{"formula": "Cs3AuPb4", "sg": "Pmmn", "xc": "r2SCAN meta-GGA", "average Bader volume per Cs atom [Å^3]": 44.6, "average Bader volume per Au atom [Å^3]": 34.3, "average Bader volume per Pb atom [Å^3]": 47.2}